First-principles data

When chalcopyrite LiGaTe2 (space group I-42d) is calculated with r2SCAN, the modulus of rigidity (G) is 15 GPa and the elastic modulus is 37 GPa.

When Dy₂HfO₅ (space group P-1) is calculated with r2SCAN, the modulus of rigidity (G) is 80 GPa and the elastic modulus is 207 GPa.

When AlOYb₃ (space group Pm-3m) is calculated with r2SCAN, the modulus of rigidity (G) is 52 GPa and the elastic modulus is 124 GPa.

We ran PBEsol on CaPd2Ag (space group I4/mmm) and found that its modulus of rigidity (G) is 38 GPa and its elastic modulus is 101 GPa.

When La2Cu2Ag (space group P4/mbm) is calculated with r2SCAN, the modulus of rigidity (G) is 14 GPa and the elastic modulus is 38 GPa.

When W9C4 (space group R32) is calculated with r2SCAN, the modulus of rigidity (G) is 177 GPa and the elastic modulus is 454 GPa.

When Ca₅Co₃O₁₆Si₄ (space group P-1) is calculated with r2SCAN+U, the modulus of rigidity (G) is 52 GPa and the elastic modulus is 134 GPa.

We ran r2SCAN+rVV10 on AsK (space group P2₁2₁2₁) and found that its modulus of rigidity (G) is 9 GPa and its elastic modulus is 25 GPa.